## Ga$_{2}$B$_{4}$As$_{3}$Sb$_{3}$ (P3m1), neutral Ga vacancy (next to 4 As), supercell size: 36 atoms, reference: pure elements
r²SCAN results
defect formation energy: 2.06 eV

## fcc iridium
vdW-DF-cx results
D(E) averaged from about 0.4 eV below to about 0.4 eV above E$_{F}$: 0.919 states/eV per atom

## La$_{2}$Pt$_{4}$AlSi$_{3}$ (C222)
r²SCAN+SOC results
D(E) averaged from about 0.4 eV below to about 0.4 eV above E$_{F}$: 0.514 states/eV per atom

## (10-11) Ti$_{10}$Sn$_{7}$ surface (P-31m), thickness t = 8.7 Å
LDA results
D(E) averaged from about 0.2 eV below to about 0.2 eV above E$_{F}$: 1.173 states/eV per atom

## LiCu$_{3}$Cl$_{4}$ (I-42m)
HSE06 results
electron band mass: 0.37 m₀

## Mg2Zn5O7 (C2/m), Cd substituting for Zn (site 1 of 3), 1 in 15
mBEEF results
calculated widest band gap in the vicinity of the Fermi level: 2.089 eV
calculated energy of the lowest unoccupied state relative to the highest occupied state: 2.089 eV

## TaWMo$_{2}$Se$_{8}$ (Imm2), Ga dopant on a Mo site, 1 of 4 replaced
MACE-MPA-0 (machine-learned potential) results
remark: doubtful: it includes the strain energy of another functional's geometry
energy of substitution: 2.94 eV

## Ti$_{2}$WGe$_{2}$ (P4/mbm)
SG4 results
D(E) averaged from about 0.4 eV below to about 0.4 eV above E$_{F}$: 0.451 states/eV per atom

## Ba$_{2}$CuBiO$_{6}$ (I4/mmm), neutral Cu vacancy, 40 atoms/cell
r²SCAN results
average outward displacement of the defect's nearest neighbors: 0.142 Å
maximum atomic displacement in the host lattice: 0.168 Å

## La3Pd2Ag (R-3c), neutral La-on-Ag antisite, 24-atom cell
r²SCAN results
remark: doubtful: the result may have an error that comes from the set-up or the analysis
average outward displacement of the defect's nearest neighbors: 0.005 Å

## Y$_{3}$MnAl$_{3}$Ge$_{2}$ (P-62m), neutral Y vacancy, supercell size: 27 atoms, reference: pure elements
r²SCAN results
remark: not the ground state
defect formation energy: 2.93 eV

## NbMoC$_{2}$ (P-62m)
SevenNet-l3i5 (machine-learned potential) results
cell volume per atom: 11.0 Å3/atom